Compound, Case, Theory, Remark, C_Q (e²qQ/h) of ⁷¹Ga [MHz]
"a-InGaZnO₄ (low density, 5.53 g/cc)", "Ga atom (bonded to 4 O; 3.44 Å from the defect) at interstitial H (charge +1; as a hydroxyl; nearest metals Zn at 2.3 Å, Ga at 2.4 Å, Zn at 2.8 Å, Zn at 2.9 Å and Zn at 3.1 Å)", LAK on r2SCAN geometries, such values missed their lab check; a learned potential made the glass, 21.4